At the r2SCAN level, diffusive transport of boron along the Σ3[1-10](112) symmetric tilt GB in rhodium (fcc) (remark: this method missed its lab check) shows an energy of the segregated solute minus that at its most stable site in bulk Rh of -1.08 eV.